When 8H-silicon carbide (#186) (-3% uniaxial strain along [1-100]) is calculated with r²SCAN0, the calculated band gap is 3.2 eV. Measurements on unstrained SiC (8H, P63mc) find a band gap of 2.86 eV (indirect, exciton gap). We ran GW (G0W0 from r²SCAN) on GeSi5N8 (F-43m) (at 2 GPa) and found that its calculated band gap is 5.2 eV. When Co3GeAl2 (#123) is calculated with PBEsol+DMFT, the largest lasting moment of a d shell in the paramagnet is 0.296 μB, the largest instantaneous moment of a d shell is 1.346 μB and the mass enhancement of the quasiparticles is 1.549. When ZnZrMg (#129) is calculated with DFT (LDA), the density of states within about 0.4 eV of the Fermi level is 0.595 states/eV per atom. We ran DFT (PBEsol) on Bi2PdSrO6 (#146) (remark: doubtful) and found that its static dielectric constant is 36. When Ni3Sn (P63/mmc) (+1.6% biaxial strain in the (0001) plane, other dimensions held) is calculated with hybrid DFT (HSE06) (remark: without LO-TO splitting), the highest zone-center phonon is 252 cm-1. When Zn2MgSe3 (#44) is calculated with PET-OMAD-S (machine-learned potential), the shear modulus (Hill average) is 22.04 GPa, the Young's modulus (Hill average) is 58.44 GPa, the Poisson's ratio (Hill average) is 0.326, the longitudinal speed of sound in a polycrystal is 4.308 km/s, the transverse speed of sound in a polycrystal is 2.189 km/s and the elastic Debye temperature is 254.7 K. We ran DFT (PBEsol) on Al3GaZr2 (#166) and found that its shear modulus (Hill average) is 96.01 GPa, its Young's modulus (Hill average) is 227.8 GPa, its elastic constant C11 is 249.3 GPa, its elastic constant C12 is 57.30 GPa, its elastic constant C13 is 57.44 GPa and its elastic constant C33 is 246.5 GPa. When BeGeSb2 (#122) is calculated with LC-ωPBE+SOC, the volume is 24 Å³/atom. We ran PET-OMat-S (machine-learned potential) on Zn4CuSi (P4/mmm) and found that its volume is 17 Å³/atom. When Al3P2As (#44) (+1.6% biaxial strain in the (001) plane) is calculated with hybrid DFT (HSE06), the calculated band gap is 2.0 eV. When PdAgZn2 (Fm-3m) is calculated with DFT (PBEsol), the bulk modulus is 140 GPa. When Ru2HfSi2 (#139) is calculated with DFT (r2SCAN), the volume is 15 Å³/atom. When w-BN (P63mc) (-1.2% uniaxial strain along [1-100]) is calculated with HSE06+BSE, the binding energy of the lowest direct exciton is 0.534 eV and the refractive index at 589 nm with excitons is 2.192. In experiments on unstrained BN (4-coordinated), the refractive index is 2.117 (at 589 nm). In experiments on unstrained BN (hexagonal, P63/mmc), the exciton binding energy is 150 meV (approximate). We ran PET-OMat-S (machine-learned potential) on BiYRb2Te4 (#10) and found that its formation energy is -1.0 eV/atom. We ran r²SCAN+D3(BJ) on NbTlNa2O4 (#121) (-3% biaxial strain in the (001) plane, other dimensions held) and found that its lowest optical phonon at the zone centre (negative if imaginary) is 35.52 cm⁻¹, its mean electronic relative permittivity is 3.827, its long-wavelength refractive index (mean over directions) is 1.956 and its birefringence (extraordinary less ordinary index) is -0.036. We ran DFT (r2SCAN) on KGaH2 (Cmcm) and found that its calculated band gap is 1.5 eV. When CuAl3P2Se2 (P-4m2) (+2% biaxial strain in the (001) plane, other dimensions held) is calculated with DFT (r2SCAN), the energy relative to the unstrained cell is 9.227 meV/atom and the mean in-plane stress, positive in tension is 3.362 GPa. We ran DFT (LDA) on Rh2WMg (#123) (+4.5% biaxial strain in the (100) plane) and found that its density of states within about 0.2 eV of the Fermi level is 0.708 states/eV per atom. When Rb2RuClBr5 (I4mm) is calculated with PET-OMat-S (machine-learned potential), the volume is 33 Å³/atom. When Ga2MgTe2Se2 (#5) is calculated with DFT (r2SCAN), the formation energy is -0.8 eV/atom. When Mo2WVSi8 (#123) is calculated with DFT (r2SCAN), the density of states within about 0.4 eV of the Fermi level is 0.221 states/eV per atom. We ran hybrid DFT (HSE06) on TaGaSe4 (#13) and found that its calculated smallest direct gap is 1.195 eV and its hole mass (harmonic mean over directions) is 0.418 m_e. When IrV2Ti (#131) is calculated with LAK, the volume is 15 Å³/atom. We ran DFT (r2SCAN) on In2Si2O7 (C2/m) and found that its shortest distance from In to its first shell of neighbours is 2.123 Å and its longest distance from In to its first shell of neighbours is 2.253 Å. We ran DFT (PBEsol) on Fe2In3 (P-3m1) and found that its bulk modulus is 93 GPa. We ran MS0 on β-TaNO (P21/c) (remark: doubtful: it includes the strain energy of another functional's geometry) and found that its formation energy is -2.0 eV/atom. We ran PET-OMat-S (machine-learned potential) on In3Os (#136) and found that its formation energy is 0.0 eV/atom. When MgZn4Se4Te (Imm2) is calculated with DFT (r2SCAN), the electron effective mass is 0.14 m_e. We ran MACE-MPA-0 (machine-learned potential) on Rb4PbP2 (R-3m) and found that its shear modulus (Hill average) is 4.97 GPa, its Young's modulus (Hill average) is 12.92 GPa, its elastic constant C11 is 17.06 GPa, its elastic constant C12 is 6.64 GPa, its elastic constant C13 is 7.19 GPa and its elastic constant C33 is 21.89 GPa. When V2TiS4Se2 (#164) (on the lattice of TiSn2S4Se2) is calculated with r²SCAN+rVV10, the density of states within about 0.2 eV of the Fermi level is 0.425 states/eV per atom, the spin polarisation near the Fermi level is 75.79 % and the largest spin moment on one atom is 1.452 μB. When MoTa2N3 (#155) (+1% uniaxial strain along [0001]) is calculated with AM05, the density of states within about 0.2 eV of the Fermi level is 0.395 states/eV per atom.